Simulation summary

compound & symmetry & system & theory & ΔE vs. the undeformed cell [meV/atom] & uniaxial stress σ (positive in tension) [GPa] \\
\hline
NiFe3O6 & Cmmm & -3% uniaxial deformation along [001] & PET-OMat-S (machine-learned potential) & 6.729 & -6.737 \\